First-principles data

At the DD-PBE0 on HSE06 geometries level, the O$_{\mathrm{C}}$–V$_{\mathrm{Si}}$ center in beta-carborundum (3C polytype, charge +1, spin 3/2, about C3v symmetry) (remark: a state with opposed spins is lower; not HSE06's ground state) shows a combined contribution of all carbon atoms to the net spin magnetisation of 2.80 electrons, a combined contribution of all oxygen atoms to the net spin magnetisation of 0.02 electrons and a combined contribution of all silicon atoms to the net spin magnetisation of 0.18 electrons.
According to hybrid DFT (HSE06), the C$_{\mathrm{i}}$ defect in beta-gallia (C2/m) (charge +3, spin 1/2, about Cs symmetry) (remark: this charge is never the stable one) has a combined contribution of all carbon atoms to the net spin magnetisation of 0.58 electrons, a combined contribution of all gallium atoms to the net spin magnetisation of 0.07 electrons and a combined contribution of all oxygen atoms to the net spin magnetisation of 0.35 electrons.
According to PBEsol on HSE06 geometries, Cl on C's site in C (Fd-3m) (charge -2, spin 1/2, about Cs symmetry) has a combined contribution of all carbon atoms to the net spin magnetisation of 0.81 electrons and a combined contribution of all chlorine atoms to the net spin magnetisation of 0.18 electrons.
At the hybrid DFT (HSE06) level, the C$_{\mathrm{O}}$–P$_{\mathrm{Si}}$ center in alpha-quartz silicon dioxide (P3$_2$21) (charge 0, spin 1/2, about C1 symmetry) shows a combined contribution of all carbon atoms to the net spin magnetisation of 0.79 electrons, a combined contribution of all oxygen atoms to the net spin magnetisation of 0.13 electrons, a combined contribution of all phosphorus atoms to the net spin magnetisation of 0.06 electrons and a combined contribution of all silicon atoms to the net spin magnetisation of 0.02 electrons.